Computed values

- W2Ti2STe7, sheet: rev-vdW-DF2 N(E) within ~0.2 eV of EF 0.608 states/eV per atom
- Ge3Si (C2/m), +0.8% biaxial strain in the (100) plane: GGA-PBEsol wavenumber of the lowest-lying optical phonon at the Brillouin zone centre (negative if imaginary) 81.00 cm^-1
- MnSnNP (P3m1), +1% uniaxial strain along [1-100]: GGA-PBE N(E) within ~0.2 eV of EF 0.497 states/eV per atom, average band velocity magnitude at EF 3.202 10⁵ m/s, spin polarization P close to the Fermi level -21.38 %, maximum local spin moment 2.500 Bohr magnetons
- RhPd2Ni (Pmm2), on the lattice of CoPd2Ni: GGA-PBEsol N(E) within ~0.2 eV of EF 1.732 states/eV per atom, average band velocity magnitude at EF 2.273 10⁵ m/s, spin polarization P close to the Fermi level -7.53 %, maximum local spin moment 0.501 Bohr magnetons
- InGaPSb (R3m): LDA N(E) within ~0.2 eV of EF 0.136 states/eV per atom
- K3SbCl6 (Fm-3m): r²SCAN mass per unit volume 2.190 g/cm3, mean nearest-neighbor separation 2.920 Å, a 11.11 Å, mean Sb-site bond distance (CN = 6) 2.631 Å
- Pb2HfTiO6 (#99), (100) in-plane biaxial strain of +1.5%: MACE-MPA-0 (machine-learned potential) V/N 14.3 Å³ per atom
- GeSiC2 (#156), (0001) in-plane biaxial strain of +2%: GW (G0W0@PBEsol) theoretical direct band gap 3.881 eV